Calculated properties

GaLiO13Sn2Ta2Zr [P21] by HSE06 -> atomic volume 11 Å³/atom